Computed values

At the r2SCAN meta-GGA level, a defect pair of gallium replacing silicon and magnesium replacing silicon (GaSi–MgSi) in 4H-silicon carbide (P6₃mc) (4H polytype, charge 0, Cs symmetry, atom: the defect's Mg, with 4 C as neighbours) shows an Einstein frequency along the stiffest axis (all other atoms fixed) of 370 cm^-1, a middle principal Einstein frequency of the atom with the rest of the lattice held fixed of 346 cm^-1 and a lowest principal Einstein frequency of the atom with the rest of the lattice held fixed of 292 cm^-1.